Task: estimate the r2SCAN+rVV10 result for HNEt2 adsorbed on bare monoclinic HfO2(-111) (coverage 0.76 per nm², intact).
Answer: adsorption energy (negative if bound) -1.67 eV

Task: estimate the HISS result for the complex formed by a vanadium interstitial defect and Au on a lattice site in silicon (net spin 2 μB at charge 0 and 3 μB at charge -1) (remark: such values missed their lab check).
Answer: spectral width of the emission at T = 0 K (e⁻ capture, initial q = 0) 0.12 eV and spectral width of the emission at T = 0 K (h⁺ capture, initial q = -1) 0.12 eV